Simulation summary

Formula & Symmetry & Functional & Position of the strongest infrared absorption band [cm^-1] & IR intensity of the most intense mode [km/mol] & Total integrated IR intensity [km/mol] & max. polar LO freq. [cm^-1] \\
\hline
AlSiAsS & P3m1 & r2SCAN+rVV10 and r2SCAN & 375 & 656 & 955 & 515 \\
Li2CuO2 & C2/m & r2SCAN and HSE06 & 476 & 856 & 2357 & 719 \\
SrCd2Sb2 & P-3m1 & r2SCAN+rVV10 and r2SCAN & 136 & 687 & 1059 & 164 \\
BaTi2O5 & C2 & r2SCAN & 279 & 1489 & 11414 & 888 \\
alpha-Li3BN2 & - & r2SCAN & 1724 & 1989 & 4314 & 1797 \\
PdSb2O6 & P-31m & r2SCAN and HSE06 & 521 & 2602 & 6050 & 695 \\
Na2BeB2O5 & C2/c & r2SCAN & 1187 & 1879 & 6696 & 1517 \\
Mg2MnVO6 & P1 & r2SCAN+U and HSE06 & 534 & 1090 & 12544 & 823 \\
Y2IrO6 & P21/c & r2SCAN and HSE06 & 581 & 1086 & 9070 & 733 \\
MnIn2AlS6 & C2/c & r2SCAN and PBEsol+U & 363 & 569 & 5044 & 391 \\
SrYCuS3 & P21/m & r2SCAN & 212 & 567 & 2226 & 324 \\
CuRuF7 & Imma & r2SCAN and HSE06 & 590 & 853 & 2569 & 747 \\
InTaF6 & P1 & r2SCAN & 550 & 630 & 2531 & 681 \\
cubic CsClO4 & F-43m & r2SCAN & 1101 & 1759 & 2005 & 1152 \\
triclinic Ag2Mo2O7 & - & r2SCAN & 549 & 2654 & 9591 & 943 \\
Cu2In2O5 & Pna21 & r2SCAN and HSE06 & 460 & 1172 & 4858 & 648 \\